Calculated properties

| Crystal | Symmetry | System | Theory | Lattice thermal conductivity along the most conductive direction at 300 K (BTE, r2SCAN) [W m⁻¹ K⁻¹] | Isotropic average of the lattice thermal conductivity tensor at 300 K without isotopic disorder (phonon Boltzmann equation, r2SCAN meta-GGA) [W m⁻¹ K⁻¹] | Four-phonon scattering fraction for heat-carrying modes at 300 K from the Boltzmann transport equation with r2SCAN [%] | Phonon MFP at 50% of cumulative κL at 300 K from the Boltzmann transport equation with r2SCAN [nm] | κph,a (300 K, r2SCAN BTE) [W m⁻¹ K⁻¹] | b-axis lattice thermal conductivity at 300 K from the Boltzmann transport equation with r2SCAN [W m⁻¹ K⁻¹] |
|---|---|---|---|---|---|---|---|---|---|
| VCuK2Se2S2 | #5 | temperature: 300 | r²SCAN | 0.93 | 0.57 | 23.5 | 6.8 | 0.47 | 0.35 |
| TiHfGeO6 | #14 | temperature: 300 | r²SCAN | 5.01 | 3.90 | 6.0 | 24.5 | 3.27 | 5.01 |
| Zn2SiS2 | Imm2 | temperature: 300, grain: 20 | r²SCAN | 14.01 | 13.03 | 9.3 | 239.6 | 14.01 | 11.32 |
| RhBO3 | #167 | temperature: 300, grain: 20 | r²SCAN | 65.74 | 63.59 | 2.9 | 153.7 | 65.74 | 65.74 |